First-principles data

formula  space group  system  experiment  method  remark  calculated band gap [eV]
AsGa4P2Sb  P3m1  -  -  HSE06 hybrid DFT  -  0.32
Pb2SSe3Sn2  P3m1  under 4.5 GPa  -  evGW0@r2SCAN  -  0.60
CuS2Sc5Se6  R3m  -  -  HSE06 hybrid DFT  -  1.94
NNbOPd  P4/nmm  -  -  DFT (PBEsol)  -  0.00
BiNaO6SrZr  F-43m  -  -  DD-PBE0  -  3.56
CoO3Sn  R-3  under uniaxial strain of -3% in the [0001] direction  -  HSE06 hybrid DFT  -  2.71
thortveitite-type Ge2O7Sc2  C2/m  under 6 GPa  -  HSE06 hybrid DFT  -  6.60
CH2ClI  Pna21  under 2 GPa  -  HSE06+D3(BJ)  -  4.20
Cu2InO4Sc  R-3m  -  -  r2SCAN meta-GGA  -  0.89
Cu3GaPd4  Cmmm  42% unlike-species pairs, Cmmm ordering  -  DFT (PBEsol)  -  0.00
C16H8Br2P2O2  P21/c  -  -  HISS  doubtful: the cells may differ in a second way, such as a distortion that only some of them made, so their differences needn't come from the stated change  1.65
HfSe  P63/mmc  on the lattice of TiSe  -  r2SCAN meta-GGA  -  0.00
hexagonal GeSb4Te7  P-3m1  shear strain of +6.75% between the [11-20] and [1-100] directions  GeSb4Te7 (amorphous): optical gap 0.5 eV (film, optical transmission)  HSE06 hybrid DFT  -  0.21
Br3C2N  Cmc21  under 3 GPa  -  HSE06+D3  -  3.80
Cs5KSb2  P-6m2  -  -  WC  doubtful: the gap is so narrow that the bands may be crossed or inverted  0.05
HfZrPtS6  P3m1  -  -  DFT-LDA  doubtful: the gap is so narrow that the bands may be crossed or inverted  0.13
Cs3HO4S  P-43m  under uniaxial strain of +1% in the [111] direction  -  HSE06 hybrid DFT  -  3.87
AlCrF6  P4/mmm  magnetic configuration: parallel  -  DFT (PBEsol)  doubtful  0.78
BaSrCo4O8  P-31m  on the lattice of BaSrFe4O8  -  DFT (PBEsol)  -  0.00
PtSc6Te2  P-62m  -  -  HSE06 hybrid DFT  -  0.00
As6B4GaIn  Cm  under uniaxial strain of -1% in the [001] direction  -  PBE0  -  1.54
HfSnSe2Te2  Cm  on the lattice of HfTiSe2Te2  -  HSE06+D3(BJ)  -  0.00
TaWZr2S8  P3m1  -  -  DFT-LDA  -  0.00
AgIn2MnTe4  I-42m  +3% biaxial strain parallel to (001)  -  HSEsol  -  0.00
AuNi5Pt4  P4/mmm  magnetic ordering: ferromagnetic  -  HISS  -  0.00
KSe2Sm  R-3m  under uniaxial strain of -2% in the [11-20] direction  -  DFT (PBEsol)  -  0.00
CsNa2P  Pmmn  -  -  HSE06 hybrid DFT  -  0.94
Ca2Ge3MgPt4  P-4m2  -  -  rev-vdW-DF2  -  0.00
Ag3Cl2S  Immm  -  -  DFT-LDA  -  0.00
CoPd2Si4Ti2  P-3m1  at the lattice parameters of Ti2CoNi2Si4  -  r2SCAN+rVV10  -  0.00
LaMnO6Sb  P312  -1% biaxial strain parallel to (0001)  -  mBEEF  -  2.59
FeMn2Ni  P2/m  -  -  DFT (PBEsol)  doubtful  0.00